DFT results

[PBE+D3(BJ)] WMoS3Se (Pm), sheet, 2 layers: average nearest-neighbor distance = 2.423 Å, thickness d from the bottommost to the topmost atom = 9.480 Å, mean interlayer d-spacing = 6.180 Å
[DFT-PBEsol] CaBGeP, (100) film, about 8 Å thick, orientation given in the ordered crystal's axes, with lead in place of the outermost germanium: average nearest-neighbor distance = 2.214 Å, thickness d from the bottommost to the topmost atom = 6.742 Å, d_NN between a substituted site and the rest of the film = 2.563 Å
[PBE+D3(BJ)] bulk Janus 3R-MoSSe, sheet, 2-layer: average nearest-neighbor distance = 2.446 Å, thickness d from the bottommost to the topmost atom = 9.402 Å, mean interlayer d-spacing = 6.160 Å
[DFT-PBE] fluorite-type NiSi2, (1 1 1)-oriented surface, 12.6 Å thick film: average nearest-neighbor distance = 2.336 Å, distance between the top and bottom atomic planes of the slab = 10.77 Å, minimum nearest-neighbour distance = 2.317 Å
[DFT-PBEsol] 2H-AlP, (10-10)-oriented surface, 6.7 Å thick film: average nearest-neighbor distance = 2.305 Å, distance between the top and bottom atomic planes of the slab = 4.881 Å, minimum nearest-neighbour distance = 2.265 Å
[DFT-PBE] hexagonal close-packed Pd, (0001)-oriented surface, 4.6 Å thick film: average nearest-neighbor distance = 2.768 Å, distance between the top and bottom atomic planes of the slab = 2.302 Å, minimum nearest-neighbour distance = 2.768 Å
[PBE+D3(BJ)] InGaSe2 (R3m), sheet, 1 layer: average nearest-neighbor distance = 2.572 Å, thickness d from the bottommost to the topmost atom = 5.130 Å, cell parameter a = 3.888 Å
[DFT (r2SCAN)] VW3 (Cmmm, #65), (0 1 0)-oriented surface, 4.4 Å thick film: average nearest-neighbor distance = 2.574 Å, distance between the top and bottom atomic planes of the slab = 2.092 Å, minimum nearest-neighbour distance = 2.522 Å